Calculated properties

Compound & Space group & Functional & Volume [Å³ per atom] \\
\hline
CuFeO3Sr & No. 129 & r2SCAN+U & 13.1 \\
OW & No. 164 & r²SCAN & 13.1 \\
CNb2S4Sr3 & No. 15 & r2SCAN+rVV10 & 22.7 \\
BaSi2Sr3 & No. 31 & r2SCAN+rVV10 & 34.2 \\
O6OsScTi & No. 149 & r2SCAN+U & 11.2 \\
Ba2CrNb4O9 & No. 47 & r²SCAN & 12.9 \\
Mg2HfAs & Pm & r2SCAN+rVV10 & 21.1 \\
CoGe2 & No. 225 & r²SCAN & 14.6 \\
Co2Hf2N5Nb & No. 11 & r²SCAN & 10.8 \\
La2Sb3V5 & No. 38 & r2SCAN+rVV10 & 22.9 \\
MnCo3 & Pm-3m & PBEsol & 10.2 \\
FeO5ScTa & No. 9 & r2SCAN+U & 11.4 \\